DFT results

[r2SCAN+rVV10] unsupported ultrathin film of alpha-phase Ga2O3 (corundum, R-3c) consisting of 4 cation layers parallel to (11-20), indices based on a 5.0 × 5.0 × 13.4 Å unit cell, bare surfaces (remark: not checked against measurements): σ_surf along the 5.33 Å cell vector (tension-positive convention) = 1.41 N/m, surface stress perpendicular to the 5.33 Å cell edge (tensile positive) = 3.76 N/m